COOH* → CO2* + H* on Ru(0001)
functional: rev-vdW-DF2
O–H distance in the transition state, breaking bond: 1.40 angstrom
magnitude of the imaginary frequency at the transition state in the rigid-slab approximation: 1252 1/cm
net Bader charge of the adsorbate at the transition state: -0.74 e
ZPE correction to E_a,fwd: -0.24 eV

surface step H2O* + Br* → HBr* + OH* on the (111) face of molybdenum
functional: rev-vdW-DF2
remark: the saddle is mainly another motion than the bond's breaking
O–H distance in the transition state, breaking bond: 3.94 angstrom
length of the forming H-Br bond in the transition state: 1.48 angstrom
magnitude of the imaginary frequency at the transition state in the rigid-slab approximation: 28 1/cm
net Bader charge of the adsorbate at the transition state: -0.73 e
ZPE correction to E_a,fwd: -0.12 eV

acac_ad + H2O_ad → Hacac_ad + OH_ad on the (111) surface of Ir, Hacac: acetylacetone (enol), acac: acetylacetonate
functional: rev-vdW-DF2
O–H distance in the transition state, breaking bond: 1.35 angstrom
length of the forming O-H bond in the transition state: 1.13 angstrom
magnitude of the imaginary frequency at the transition state in the rigid-slab approximation: 375 1/cm
net Bader charge of the adsorbate at the transition state: -0.70 e
ZPE correction to E_a,fwd: -0.06 eV